{"formula": "gas-phase dissociative ionization e⁻ + Ni(dmamp) → Ni⁺ + dmamp + 2 e⁻", "case": "dmamp: 1-dimethylamino-2-methyl-2-propoxo", "xc": "ωB97M-V//ωB97X-D3(BJ)", "remark": "not checked against measurements; the double hybrid and the other functionals disagree", "reaction threshold energy from thermochemistry at 0 K [eV]": 11.25}
{"formula": "gas-phase reaction GeH2Br2 → GeHBr2 + H", "xc": "a collision-limit estimate on CCSD(T)//PBE0-D3(BJ)", "remark": "not checked against measurements", "log10(k∞,max/s⁻¹) at 200 °C": -20.0, "log10(k∞,max/s⁻¹) at 300 °C": -13.6, "log10(k∞,max/s⁻¹) at 400 °C": -9.0}
{"formula": "RuAl(110) (clean surface)", "case": "Si atom (in ClSi; bonded to Cl, and to 2 Ru and Al of the surface) of reacted SiCl2 (split into ClSi (on Al and Ru) and Cl (on Al and Ru)), 1.00 nm⁻² coverage", "xc": "r2SCAN ΔSCF on r2SCAN+rVV10 geometries", "remark": "its lab check passed, but had no case like this; other products may be lower", "Si 2p3/2 BE (vs. E_F, one-point calibration to experiment) [eV]": 99.63}
{"formula": "wurtzite GaN with Ca on 8.33% of the cation sites and Hf on 8.33% of the cation sites", "case": "stress-free, one quasi-random Ga40Ca4Hf4N48 cell, single domain", "xc": "DFT (r2SCAN)", "remark": "the same calculation in r2SCAN+rVV10 missed its lab check", "piezoelectric charge coefficient (d33) [pm/V]": 5.2, "piezoelectric charge coefficient (d31) [pm/V]": -2.3, "piezoelectric charge coefficient (d15) [pm/V]": -3.7, "clamped-film piezoelectric coefficient d33,f along c [pm/V]": 3.56}
{"formula": "amorphous InGaZnO4", "case": "O atom (bonded to 2 In, 1 Ga and 1 Zn; 3.22 Å from the defect) at interstitial H (charge -1; as H on metal; nearest metals Zn at 1.6 Å, Ga at 1.8 Å, Ga at 2.7 Å, In at 3.1 Å and Ga at 3.3 Å)", "xc": "DFT (r2SCAN)", "remark": "such values missed their lab check; a learned potential made the glass; usually not the lowest form at this charge; the sign means little, as η is near 1", "C_Q(¹⁷O) [MHz]": 2.96, "EFG asymmetry parameter η": 0.99}
{"formula": "Zn₂SiO₄ glass", "case": "reaction Zn-O + H2O → Zn-OH + H-O of one molecule with one Zn-O bond, at one 1.88 Å bond in a linkage with Zn–O–Si angle 145°, chosen for a low saddle-point energy, nearest neighbours 5 O for the attacked Zn and 1 Si plus 1 Zn for the leaving O", "xc": "PBE0-D3(BJ) on r2SCAN+rVV10 geometries", "remark": "a learned potential made the glass", "computed E_g(Γ) before the molecule arrives [eV]": 4.85}
{"formula": "decomposition of chemisorbed or physisorbed CH₃N(CH₃)CH₂C to surface-bound CH₃N(CH₃)CHC and H on Al/Ni-terminated NiAl(110)", "xc": "harmonic transition-state theory on r2SCAN+rVV10//rev-vdW-DF2", "remark": "the same calculation in rev-vdW-DF2 missed its lab check on barriers", "log10(k_1/s⁻¹), forward step, T = 200 °C": 7.3, "log10(k_1/s⁻¹), forward step, T = 300 °C": 8.3, "log10(k_1/s⁻¹), forward step, T = 400 °C": 9.0, "log10 of the backward rate constant in site⁻¹ s⁻¹ at 300 °C and unit coverages": 5.9}
{"formula": "otherwise H-terminated Si(001)-(2×1)", "case": "reaction GeH4(g) → GeH3* + H* (dissociative adsorption) at the two atoms of one dimer (bare Si and bare Si), 2.36 nm² supercell", "xc": "RPBE//r2SCAN+rVV10", "remark": "not checked against measurements", "E_ads of the unreacted molecule (negative = bound) [eV]": 0.03, "E_rxn (product vs. separated reactants) [eV]": -1.92}
{"formula": "PtAl₂ (platinum dialuminide)", "sg": "Fm-3m, #225", "case": "V_Pt–Cl complex, chlorine with 8 Al in its first coordination shell", "xc": "DFT (r2SCAN)", "Cl vibrational energy ħω (lowest of three modes, frozen host lattice) [meV]": 11, "Cl LVM energy (middle of 3 modes, fixed host) [meV]": 11, "highest vibrational mode energy ħω of Cl (host atoms fixed) [meV]": 11}
{"formula": "WCoP", "sg": "Pnma, #62", "case": "relaxed using the r2SCAN functional, b the shortest axis and c the longest", "xc": "r2SCAN + Boltzmann transport with a constant relaxation time", "remark": "this method missed its lab check on Hall coefficients for a constant mean free path; the mean Hall coefficient's sign depends on the scattering that is assumed; so anisotropic that a polycrystal's value can lie far from the mean", "295 K ordinary Hall coeff. (low field, B along a, − for electrons, + for holes) [×10⁻¹⁰ m³/C]": 4.33, "ordinary low-field Hall coefficient R_H for B ∥ b at 295 K (negative for electrons) [×10⁻¹⁰ m³/C]": -1.92, "ordinary Hall coefficient R_0 in the low-field limit (T = 295 K, H ∥ c, negative for electrons) [×10⁻¹⁰ m³/C]": 2.24, "orientationally averaged weak-field ordinary Hall coefficient at 295 K [×10⁻¹⁰ m³/C]": 1.55}
{"formula": "amorphous oxide with a metal composition of In:Ga:Zn = 2:2:1", "case": "O atom (bonded to 2 Ga and 1 Zn at 1.81 to 2.08 Å), undefected host, quenched structure no. 6", "xc": "r2SCAN with semicore states", "remark": "such values missed their lab check; a learned potential made the glass", "C_Q(¹⁷O) [MHz]": 4.90}
{"formula": "bare, unpassivated NiSi(010) (space group No. 62, Pnma setting, b shortest)", "case": "surface Ni atom (bonded to 5 Si, and to I of the adsorbate; level with the adsorbate-free surface's top heavy atom) beside reacted SiH2I2 (split into SiH2 (on Ni and Si), I (on Ni) and I (on Si)), 0.89 nm⁻² coverage", "xc": "r2SCAN ΔSCF on r2SCAN+rVV10 geometries", "remark": "its lab check passed, but had no case like this; the thin slab distorts; the surface is metastable, as it has a lower form; its calibration, in a metal, may not carry over; other products may be lower", "Ni 2p3/2 BE (vs. E_F, one-point calibration to experiment) [eV]": 852.67}